Simulation summary

With LDA, we obtain for a (110) slab of VIrAl2 (Fm-3m) (4.3 Å film) an average DOS within approximately ±0.2 eV of the Fermi level of 0.930 states/eV per atom, a largest on-site spin moment of 0.000 μ_B and a spin polarization ratio near the Fermi energy of 12.39 %.